Calculated properties

Task: estimate the HSE06 hybrid DFT result for BaPtGa2 (R-3m).
Answer: theoretical bandgap 0.00 eV

Task: estimate the N12-SX result for the (11-20) ordered Cs0.5Na2.5Bi surface (P3m1) (13.6 Å thin film).
Answer: theoretical bandgap 0.17 eV

Q: What does HSE06 hybrid DFT give for strontium stannate (R-3c)?
A: The theoretical bandgap is 3.47 eV.
When SrSnO3 (perovskite, Pnma) is measured, the optical gap is 4.06 eV.

Task: estimate the HSE06 hybrid DFT result for BeCdSeTe (P3m1).
Answer: theoretical bandgap 2.24 eV

Task: estimate the DFT (PBEsol) result for Y2Pt2Sn3 (P-1).
Answer: theoretical bandgap 0.00 eV

Task: estimate the HSE06 hybrid DFT result for MnTa2F12 (P-1).
Answer: theoretical bandgap 5.37 eV

Task: estimate the r2SCAN+D3(BJ) result for a freestanding sheet of TaNi2S3 (P21/m) (1 monolayer).
Answer: theoretical bandgap 0.00 eV

Task: estimate the HSEsol result for the (10-10) surface of RbVBr3 (P63/mmc) (19.0 Å film).
Answer: theoretical bandgap 3.09 eV

Q: What does HSEsol give for the (110) PtPd4Cu4 surface (I4/mmm) (11.4 Å thin film)?
A: The theoretical bandgap is 0.00 eV.

Task: estimate the HSE06 hybrid DFT result for a freestanding sheet of SnGeO3 (R-3) (1 monolayer).
Answer: theoretical bandgap 4.74 eV

Q: What does HISS give for the (11-20) Mg2PbS3 surface (P-3m1) (9.5 Å thin film)?
A: The theoretical bandgap is 1.74 eV.

Task: estimate the HSE06 hybrid DFT result for the (110) NbW surface (Amm2) (8.3 Å thin film).
Answer: theoretical bandgap 0.00 eV

Q: What does HSE06 hybrid DFT give for ordered Mg0.1Zn0.4Cd0.1Hg0.4Se0.4Te0.6 (P1)?
A: The theoretical bandgap is 1.07 eV.

Task: estimate the WC result for TiV3O8 (Immm).
Answer: theoretical bandgap 0.00 eV

Task: estimate the HSEsol result for the (001) KHSe3 surface (P-1) (6.3 Å thin film).
Answer: theoretical bandgap 2.28 eV

Q: What does HISS give for the (010) Pb6Se5Te surface (C2/m) (13.1 Å thin film)?
A: The theoretical bandgap is 1.63 eV.

Task: estimate the EV93 result for alpha-RhBi2.
Answer: theoretical bandgap 0.00 eV
In experiments on RhBi2 (phase not stated), the band gap is 0 eV (a metal, no gap).

Task: estimate the HSE06 hybrid DFT result for the (010) double perovskite Ca2ScOsO6 surface (8.4 Å thin film) (remark: not the ground state).
Answer: theoretical bandgap 1.90 eV

Task: estimate the HSE06 hybrid DFT result for the (101) MnAu4Ag surface (P4/mmm) (9.4 Å thin film) (remark: not the ground state).
Answer: theoretical bandgap 0.00 eV

Task: estimate the MVS result for the (11-20) surface of BaPt2In (R-3m) (9.3 Å film).
Answer: theoretical bandgap 0.00 eV

Task: estimate the HSE06 hybrid DFT result for a (11-20) surface slab of palladium monotelluride (~10 Å thick).
Answer: theoretical bandgap 0.00 eV

Task: estimate the r2SCAN meta-GGA result for the (100) ordered In0.8Ga0.2As0.8Sb0.2 surface (I-4m2) (8.6 Å thin film).
Answer: theoretical bandgap 0.87 eV

Task: estimate the HSE03+SOC result for the (100) surface of In2SeS (P2/m) (18.5 Å film).
Answer: theoretical bandgap 0.00 eV

Task: estimate the HSEsol result for the (001) LaNiCu2 surface (P-1) (12.0 Å thin film).
Answer: theoretical bandgap 0.00 eV

Q: What does r2SCAN+SOC give for the (100) surface of Cu7GaSi2 (I4/mmm) (4.0 Å film)?
A: The theoretical bandgap is 0.00 eV.

Task: estimate the HISS result for the (010) Ti3VC2N2 surface (Cm) (7.4 Å thin film).
Answer: theoretical bandgap 0.00 eV

Task: estimate the DFT-LDA result for the (11-20) wurtsalt ZnZrN2 surface (6.5 Å thin film).
Answer: theoretical bandgap 2.14 eV

Q: What does TM give for the (110) Ti2NbSb surface (P4/mmm) (7.3 Å thin film)?
A: The theoretical bandgap is 0.00 eV.

Task: estimate the HSE06 hybrid DFT result for the (110) surface of FeNiZn2 (P4/mmm) (7.4 Å film).
Answer: theoretical bandgap 0.00 eV

Q: What does AM05 give for Ag2ZnSiS4 (C2)?
A: The theoretical bandgap is 1.76 eV.
As measured, Ag2ZnSiS4 (monoclinic, Pc) has a band gap of 3.28 eV (direct).

Task: estimate the HSE06 hybrid DFT result for TaW3Mo4 (Immm).
Answer: theoretical bandgap 0.00 eV

Q: What does WC give for the (010) ordered CuTe0.5Se1.5 surface (Cc) (5.7 Å thin film) (remark: doubtful: the gap is so narrow that the bands may be crossed or inverted)?
A: The theoretical bandgap is 0.10 eV.